BaCuYSe3 (P21/m) was studied in PBEsol, where its Y-site bond length averaged over the 6 nearest neighbours equals 2.839 Å.

La<sub>2</sub>YLuO<sub>6</sub> (P2<sub>1</sub>/c, #14) was studied in r2SCAN, where its Y-site bond length averaged over the 6 nearest neighbours equals 2.259 Å.

Within r2SCAN, Sc2InYN4 (P2/m) is found to have an Y-site bond length averaged over the 6 nearest neighbours of 2.374 Å.

Within HSE06, YLuNb<sub>2</sub>O<sub>8</sub> (Cm, #8) is found to have an Y-site bond length averaged over the 6 nearest neighbours of 2.251 Å.

Y4S5Te (C2/m) was studied in r2SCAN, where its Y-site bond length averaged over the 6 nearest neighbours equals 2.827 Å.

Within r2SCAN, Y<sub>6</sub>P<sub>3</sub>TeSe<sub>2</sub> (C2/m, #12) is found to have an Y-site bond length averaged over the 6 nearest neighbours of 2.902 Å.

Within HSE06, YScGe<sub>2</sub>O<sub>7</sub> (C2, #5) is found to have an Y-site bond length averaged over the 6 nearest neighbours of 2.286 Å.

Sc<sub>2</sub>InY<sub>2</sub>N<sub>5</sub> (C2/m, #12) was studied in r2SCAN, where its Y-site bond length averaged over the 6 nearest neighbours equals 2.386 Å.

YGaN2 (P2/m) was studied in r2SCAN, where its Y-site bond length averaged over the 6 nearest neighbours equals 2.362 Å.

YIn<sub>4</sub>GaN<sub>6</sub> (C2/m, #12) was studied in HSE06, where its Y-site bond length averaged over the 6 nearest neighbours equals 2.348 Å.